[Boltzmann equation in PET-MAD, on a structure that the potential relaxed and DFT didn't] orthorhombic GaIn3LiP3TeS (Imm2), temperature: 300: MLIP-BTE ⟨κ_lat⟩ at room temperature = 13.06 W m-1 K-1, maximum directional lattice thermal conductivity κ_lat at room temperature (BTE with MLIP force constants) = 18.01 W m-1 K-1, MLIP-BTE phonon thermal conductivity at room temperature, minimised over all directions = 4.03 W m-1 K-1, κL anisotropy (max/min) at room temperature from the phonon BTE with an ML potential = 4.47, isotopically pure mean κL at room temperature (MLIP, BTE) = 13.57 W m-1 K-1, mean frequency-normalised phonon linewidth at room temperature from MLIP-based Boltzmann transport = 0.68 %
[Boltzmann equation in PET-MAD, on a structure that the potential relaxed and DFT didn't] tetragonal SnCdAg2S4 (I-4), temperature: 300: MLIP-BTE ⟨κ_lat⟩ at room temperature = 0.53 W m-1 K-1, maximum directional lattice thermal conductivity κ_lat at room temperature (BTE with MLIP force constants) = 0.55 W m-1 K-1, MLIP-BTE phonon thermal conductivity at room temperature, minimised over all directions = 0.52 W m-1 K-1, κL anisotropy (max/min) at room temperature from the phonon BTE with an ML potential = 1.07, isotopically pure mean κL at room temperature (MLIP, BTE) = 0.53 W m-1 K-1, mean frequency-normalised phonon linewidth at room temperature from MLIP-based Boltzmann transport = 5.77 %
[Boltzmann equation in PET-MAD, on a structure that the potential relaxed and DFT didn't] orthorhombic Au3TlS2 (Ima2), temperature: 300: MLIP-BTE ⟨κ_lat⟩ at room temperature = 0.45 W m-1 K-1, maximum directional lattice thermal conductivity κ_lat at room temperature (BTE with MLIP force constants) = 0.63 W m-1 K-1, MLIP-BTE phonon thermal conductivity at room temperature, minimised over all directions = 0.32 W m-1 K-1, κL anisotropy (max/min) at room temperature from the phonon BTE with an ML potential = 1.96, isotopically pure mean κL at room temperature (MLIP, BTE) = 0.45 W m-1 K-1, mean frequency-normalised phonon linewidth at room temperature from MLIP-based Boltzmann transport = 5.90 %
[Boltzmann equation in PET-MAD, on a structure that the potential relaxed and DFT didn't] triclinic Zr2Hf2HgSr3O12 (P1), temperature: 300: MLIP-BTE ⟨κ_lat⟩ at room temperature = 1.97 W m-1 K-1, maximum directional lattice thermal conductivity κ_lat at room temperature (BTE with MLIP force constants) = 2.11 W m-1 K-1, MLIP-BTE phonon thermal conductivity at room temperature, minimised over all directions = 1.80 W m-1 K-1, κL anisotropy (max/min) at room temperature from the phonon BTE with an ML potential = 1.17, isotopically pure mean κL at room temperature (MLIP, BTE) = 1.97 W m-1 K-1, mean frequency-normalised phonon linewidth at room temperature from MLIP-based Boltzmann transport = 3.24 %
[Boltzmann equation in PET-MAD, on a structure that the potential relaxed and DFT didn't] orthorhombic Be2ZnS3 (Imm2), temperature: 300: MLIP-BTE ⟨κ_lat⟩ at room temperature = 30.29 W m-1 K-1, maximum directional lattice thermal conductivity κ_lat at room temperature (BTE with MLIP force constants) = 35.43 W m-1 K-1, MLIP-BTE phonon thermal conductivity at room temperature, minimised over all directions = 26.78 W m-1 K-1, κL anisotropy (max/min) at room temperature from the phonon BTE with an ML potential = 1.32, isotopically pure mean κL at room temperature (MLIP, BTE) = 31.84 W m-1 K-1, mean frequency-normalised phonon linewidth at room temperature from MLIP-based Boltzmann transport = 0.57 %
[Boltzmann equation in PET-MAD, on a structure that the potential relaxed and DFT didn't] cubic Sc2BeS4 (Fd-3m), temperature: 300, grain: 20: MLIP-BTE ⟨κ_lat⟩ at room temperature = 12.21 W m-1 K-1, maximum directional lattice thermal conductivity κ_lat at room temperature (BTE with MLIP force constants) = 12.21 W m-1 K-1, MLIP-BTE phonon thermal conductivity at room temperature, minimised over all directions = 12.21 W m-1 K-1, κL anisotropy (max/min) at room temperature from the phonon BTE with an ML potential = 1.00, isotopically pure mean κL at room temperature (MLIP, BTE) = 12.32 W m-1 K-1, mean frequency-normalised phonon linewidth at room temperature from MLIP-based Boltzmann transport = 0.80 %
[Boltzmann equation in PET-MAD, on a structure that the potential relaxed and DFT didn't] rhombohedral Sn5Pt4Zr4Mg2 (R3m), temperature: 300 (remark: without scattering by electrons): MLIP-BTE ⟨κ_lat⟩ at room temperature = 2.89 W m-1 K-1, maximum directional lattice thermal conductivity κ_lat at room temperature (BTE with MLIP force constants) = 3.27 W m-1 K-1, MLIP-BTE phonon thermal conductivity at room temperature, minimised over all directions = 2.14 W m-1 K-1, κL anisotropy (max/min) at room temperature from the phonon BTE with an ML potential = 1.53, isotopically pure mean κL at room temperature (MLIP, BTE) = 2.92 W m-1 K-1, MLIP lattice thermal conductivity in the a direction at room temperature from the phonon BTE = 3.27 W m-1 K-1
[Boltzmann equation in PET-MAD, on a structure that the potential relaxed and DFT didn't] monoclinic V3CdMg2SrTlO12 (C2/c), temperature: 300: MLIP-BTE ⟨κ_lat⟩ at room temperature = 1.23 W m-1 K-1, maximum directional lattice thermal conductivity κ_lat at room temperature (BTE with MLIP force constants) = 1.51 W m-1 K-1, MLIP-BTE phonon thermal conductivity at room temperature, minimised over all directions = 1.02 W m-1 K-1, κL anisotropy (max/min) at room temperature from the phonon BTE with an ML potential = 1.48, isotopically pure mean κL at room temperature (MLIP, BTE) = 1.23 W m-1 K-1, mean frequency-normalised phonon linewidth at room temperature from MLIP-based Boltzmann transport = 4.01 %
[Boltzmann equation in PET-MAD, on a structure that the potential relaxed and DFT didn't] Li3TaO4 (C2/c), temperature: 300: MLIP-BTE ⟨κ_lat⟩ at room temperature = 3.34 W m-1 K-1, maximum directional lattice thermal conductivity κ_lat at room temperature (BTE with MLIP force constants) = 3.62 W m-1 K-1, MLIP-BTE phonon thermal conductivity at room temperature, minimised over all directions = 3.10 W m-1 K-1, κL anisotropy (max/min) at room temperature from the phonon BTE with an ML potential = 1.17, isotopically pure mean κL at room temperature (MLIP, BTE) = 3.35 W m-1 K-1, mean frequency-normalised phonon linewidth at room temperature from MLIP-based Boltzmann transport = 3.52 %
[Boltzmann equation in PET-MAD, on a structure that the potential relaxed and DFT didn't] Li2HgGeTe4 (I-42m), temperature: 300: MLIP-BTE ⟨κ_lat⟩ at room temperature = 2.23 W m-1 K-1, maximum directional lattice thermal conductivity κ_lat at room temperature (BTE with MLIP force constants) = 2.43 W m-1 K-1, MLIP-BTE phonon thermal conductivity at room temperature, minimised over all directions = 1.82 W m-1 K-1, κL anisotropy (max/min) at room temperature from the phonon BTE with an ML potential = 1.34, isotopically pure mean κL at room temperature (MLIP, BTE) = 2.26 W m-1 K-1, mean frequency-normalised phonon linewidth at room temperature from MLIP-based Boltzmann transport = 2.21 %
[Boltzmann equation in PET-MAD, on a structure that the potential relaxed and DFT didn't] monoclinic HgCuLaSrO4 (P2/m), temperature: 300, grain: 50: MLIP-BTE ⟨κ_lat⟩ at room temperature = 7.82 W m-1 K-1, maximum directional lattice thermal conductivity κ_lat at room temperature (BTE with MLIP force constants) = 11.52 W m-1 K-1, MLIP-BTE phonon thermal conductivity at room temperature, minimised over all directions = 5.39 W m-1 K-1, κL anisotropy (max/min) at room temperature from the phonon BTE with an ML potential = 2.14, isotopically pure mean κL at room temperature (MLIP, BTE) = 7.86 W m-1 K-1, mean frequency-normalised phonon linewidth at room temperature from MLIP-based Boltzmann transport = 2.88 %
[Boltzmann equation in PET-MAD, on a structure that the potential relaxed and DFT didn't] rhombohedral ScYO2HF (R3m), temperature: 300: MLIP-BTE ⟨κ_lat⟩ at room temperature = 4.19 W m-1 K-1, maximum directional lattice thermal conductivity κ_lat at room temperature (BTE with MLIP force constants) = 5.04 W m-1 K-1, MLIP-BTE phonon thermal conductivity at room temperature, minimised over all directions = 3.76 W m-1 K-1, κL anisotropy (max/min) at room temperature from the phonon BTE with an ML potential = 1.34, isotopically pure mean κL at room temperature (MLIP, BTE) = 4.20 W m-1 K-1, mean frequency-normalised phonon linewidth at room temperature from MLIP-based Boltzmann transport = 5.79 %
[Boltzmann equation in PET-MAD, on a structure that the potential relaxed and DFT didn't] monoclinic ThLa2Ag4Tl2Te8 (C2/m), temperature: 300: MLIP-BTE ⟨κ_lat⟩ at room temperature = 0.35 W m-1 K-1, maximum directional lattice thermal conductivity κ_lat at room temperature (BTE with MLIP force constants) = 0.53 W m-1 K-1, MLIP-BTE phonon thermal conductivity at room temperature, minimised over all directions = 0.19 W m-1 K-1, κL anisotropy (max/min) at room temperature from the phonon BTE with an ML potential = 2.84, isotopically pure mean κL at room temperature (MLIP, BTE) = 0.35 W m-1 K-1, mean frequency-normalised phonon linewidth at room temperature from MLIP-based Boltzmann transport = 6.03 %
[Boltzmann equation in PET-MAD, on a structure that the potential relaxed and DFT didn't] Lu5Y5Ni4Pt4Au2Sn2Sb8 (I-4), temperature: 300: MLIP-BTE ⟨κ_lat⟩ at room temperature = 1.89 W m-1 K-1, maximum directional lattice thermal conductivity κ_lat at room temperature (BTE with MLIP force constants) = 2.05 W m-1 K-1, MLIP-BTE phonon thermal conductivity at room temperature, minimised over all directions = 1.82 W m-1 K-1, κL anisotropy (max/min) at room temperature from the phonon BTE with an ML potential = 1.13, isotopically pure mean κL at room temperature (MLIP, BTE) = 1.90 W m-1 K-1, mean frequency-normalised phonon linewidth at room temperature from MLIP-based Boltzmann transport = 1.10 %
[Boltzmann equation in PET-MAD, on a structure that the potential relaxed and DFT didn't] trigonal W2ZnCdN4 (P-3m1), temperature: 300: MLIP-BTE ⟨κ_lat⟩ at room temperature = 24.72 W m-1 K-1, maximum directional lattice thermal conductivity κ_lat at room temperature (BTE with MLIP force constants) = 35.61 W m-1 K-1, MLIP-BTE phonon thermal conductivity at room temperature, minimised over all directions = 2.95 W m-1 K-1, κL anisotropy (max/min) at room temperature from the phonon BTE with an ML potential = 12.09, isotopically pure mean κL at room temperature (MLIP, BTE) = 27.42 W m-1 K-1, mean frequency-normalised phonon linewidth at room temperature from MLIP-based Boltzmann transport = 0.81 %
[Boltzmann equation in PET-MAD, on a structure that the potential relaxed and DFT didn't] PtGeIr2S4 (Cc), temperature: 300: MLIP-BTE ⟨κ_lat⟩ at room temperature = 12.29 W m-1 K-1, maximum directional lattice thermal conductivity κ_lat at room temperature (BTE with MLIP force constants) = 13.90 W m-1 K-1, MLIP-BTE phonon thermal conductivity at room temperature, minimised over all directions = 9.40 W m-1 K-1, κL anisotropy (max/min) at room temperature from the phonon BTE with an ML potential = 1.48, isotopically pure mean κL at room temperature (MLIP, BTE) = 12.44 W m-1 K-1, mean frequency-normalised phonon linewidth at room temperature from MLIP-based Boltzmann transport = 0.60 %